Calculated properties

According to DFT (LDA), Cs2Ba2AsSb (space group P4mm) (at 0.5 GPa) has a volume of 43.2 Å³ per atom.

At the PET-MAD-S 1.6 (machine-learned potential) level, RuPtRhAl3 (space group Amm2, no. 38) shows a volume of 14.1 Å³ per atom.

According to hybrid DFT (HSE06), Y3Sc2InN6 (space group C2/m) has a volume of 13.2 Å³ per atom.

According to PET-OMat-S (machine-learned potential), In2AlP2As (space group P3m1, no. 156) has a volume of 25.4 Å³ per atom.